First-principles data

crystal & space group & case & theory & remark & result \\
\hline
Ru9Ir5 & P3m1, no. 156 & cobalt substituting for ruthenium (site 4 of 9), 3.7% Co & r2SCAN & doubtful & total magnetization of the cell 1.475 μB \\
Bi4Si3O12 & I-43d & Rh substituting for Si, 1 in 6 & r2SCAN & - & total magnetization of the cell 1 μB; maximum site-projected spin moment 0.579 μB \\
Bi2Ge3O9 & P6_3/m, no. 176 & rhenium substituting for bismuth, 1 in 4 & r2SCAN & - & total magnetization of the cell 2 μB \\
KH3Cu2P2O8F2 & C2/m & neutral O vacancy (site 2 of 3), 36-atom cell & PBEsol & - & total magnetization of the cell 4 μB; maximum site-projected spin moment 0.655 μB \\